Task: estimate the PET-MAD-S 1.6 (machine-learned potential) result for Ta6Cu3Pd (space group Amm2).
Answer: bulk modulus 172 GPa

Task: estimate the DFT-r2SCAN result for the (100) surface of CaZrP (space group P4/nmm) (10.3 Å film).
Answer: mean distance to the nearest neighbour 2.831 Å, distance between the film's outermost nuclei 8.509 Å and shortest distance between two atoms 2.658 Å

Q: What does DFT-r2SCAN give for a (110) slab of NaCl-type thulium monoarsenide (6.1 Å thick)?
A: The work function is 4.08 eV.

Task: estimate the MGGAC result for a (0001) film of CoNi3Cu2 (about 12 Å thick, with Pt for the outermost Ni).
Answer: magnetic moment 0.48 μB per atom

Q: What does PET-OMat-S (machine-learned potential) give for CoRhNi4Al8 (space group P2/m)?
A: The volume is 13.5 Å³ per atom.

Task: estimate the DFT-PBEsol result for NbCo3C4 (space group Pm-3m) (remark: doubtful: the cell and its end members may not have kept one structure).
Answer: energy of mixing from NbC and CoC in the Fm-3m structure 135.4 meV/atom

Q: What does DFT-PBEsol give for a (110) slab of HfPd4Zn5 (space group P4/mmm) (4.4 Å thick)?
A: The work function is 4.54 eV.

Task: estimate the DFT-HSE06 result for the (100) surface of Au4Si (space group C2221) (11.7 Å film).
Answer: work function 4.80 eV